With DFT-PBEsol, we obtain for a (010) film of Al₅Fe₆Mn (approximately 12 Å thick, {110} in cubic notation, with magnesium replacing the outermost aluminum) a density of states N(E) averaged over approximately EF ± 0.2 eV of 0.983 states/eV per atom, a spin polarization around the Fermi energy of -2.40 % and a max. atomic spin moment ms of 2.081 Bohr magnetons.
With r2SCAN+D3(BJ)-ATM+SOC, we obtain for MgSnZr₂ in I4/mmm a density of states N(E) averaged over approximately EF ± 0.2 eV of 0.551 states/eV per atom and an average vF of 4.535 10⁵ m/s.
With HISS, we obtain for a (100) film of Co2PtSi2 (about 13 Å thick (on the ordered crystal's own axes), with Ru for the outermost Co) a density of states N(E) averaged over approximately EF ± 0.2 eV of 0.411 states/eV per atom.
With DFT (LDA), we obtain for the (110) face of Hf₃In₄ in P4/mbm (14.3 Å thick film) a density of states N(E) averaged over approximately EF ± 0.2 eV of 0.822 states/eV per atom.